DFT results

- PtGaSi (space group P4/nmm): r2SCAN meta-GGA a-axis length 4.105 Å, lattice parameter c 5.922 Å, D_calc 9.747 g/cc, ⟨d_NN⟩ 2.503 Å, mean interatomic distance between gallium and its 10 nearest neighbouring atoms 2.804 Å
- Y2C3N6 (space group #12): r2SCAN meta-GGA a-axis length 14.29 Å, lattice parameter b 3.775 Å, lattice parameter c 5.224 Å, D_calc 3.528 g/cc, ⟨d_NN⟩ 1.426 Å, cell angle beta (conventional cell) 95.91 degrees